First-principles data

Crystal	Case	Theory	Remark	Shortest bond length Si-Ni [Å]	Longest bond length Si-Ni [Å]	Bond length Si-Si [Å]	Bond length Si-Si (to the adsorbate) [Å]
NiSi(010) (clean surface, Pnma indexing, b = shortest axis)	surface Si atom (bonded to 4 Ni and Si, and to Si of the adsorbate; 0.1 Å above the adsorbate-free surface's top heavy atom) beside reacted SiH2Cl2 (split into ClH2Si (on Ni and Si) and Cl (on Si)), surface concentration Γ = 0.89 nm⁻²	r²SCAN+rVV10	the thin slab distorts; the surface is metastable, as it has a lower form; other products may be lower	2.33	2.43	2.45	2.32